Pd4Pt (R-3m, no. 166), under uniaxial strain of -1% in the [0001] direction | AM05 | D(E) averaged from about 0.2 eV below to about 0.2 eV above E_F 1.986 states/eV per atom
InLi3 (I4/mmm, no. 139), at 6 GPa | PBE | D(E) averaged from about 0.2 eV below to about 0.2 eV above E_F 0.349 states/eV per atom | average band velocity magnitude at E_F 9.162 10⁵ m/s
NbZr4N5 (R-3m, no. 166) | SCAN | D(E) averaged from about 0.2 eV below to about 0.2 eV above E_F 0.324 states/eV per atom
YV2CoH6 (Amm2), on the lattice of ScV2CoH6 | LDA | D(E) averaged from about 0.2 eV below to about 0.2 eV above E_F 0.495 states/eV per atom
AlZn (R-3m, no. 166), +1% equibiaxial strain in (0001) | WC | D(E) averaged from about 0.2 eV below to about 0.2 eV above E_F 0.316 states/eV per atom | average band velocity magnitude at E_F 14.28 10⁵ m/s
Ni3Pd2Co (Amm2, no. 38), -1.2% equibiaxial strain in (001) | vdW-DF-cx | D(E) averaged from about 0.2 eV below to about 0.2 eV above E_F 1.378 states/eV per atom | spin polarization around the Fermi energy -75.92 % | largest local magnetic moment (spin contribution) 1.843 μB
Nb2AsP (Imm2, no. 44), +1% equibiaxial strain in (001) | TPSS (remark: doubtful) | D(E) averaged from about 0.2 eV below to about 0.2 eV above E_F 0.176 states/eV per atom
VTaH (Cm, no. 8), +1% equibiaxial strain in (001) | PBEsol | D(E) averaged from about 0.2 eV below to about 0.2 eV above E_F 0.607 states/eV per atom | average band velocity magnitude at E_F 4.575 10⁵ m/s | strain energy 0.981 meV per atom | ⟨σ_∥⟩ (tension positive) 1.704 GPa
InCu2Ag (F-43m, no. 216) | PBE | D(E) averaged from about 0.2 eV below to about 0.2 eV above E_F 0.277 states/eV per atom | average band velocity magnitude at E_F 12.62 10⁵ m/s
Au2AgPd (P-6m2), on the lattice of Au2AgIn | r2SCAN | D(E) averaged from about 0.2 eV below to about 0.2 eV above E_F 0.393 states/eV per atom | average band velocity magnitude at E_F 8.084 10⁵ m/s
Ni3Tl2S2 (R-3m) | r2SCAN | D(E) averaged from about 0.2 eV below to about 0.2 eV above E_F 0.553 states/eV per atom
FeSi-type CrSi | PBEsol | D(E) averaged from about 0.2 eV below to about 0.2 eV above E_F 1.054 states/eV per atom